DFT results

Formula; Case; Functional; Bond length Ti–O(phosphoryl) [Å]; Shortest titanium–water bond length [Å]; Longest Ti–O(H2O) bond [Å]
[Ti(H2PO4)(H2O)5]2+ cation in aqueous media; "octahedral, doublet, ligand bound by 1 phosphoryl O, protonated at phosphoryl O ×2; ligand, in any protonation state: phosphate"; B3LYP-D4/C-PCM with no outer waters; 1.906; 2.063; 2.145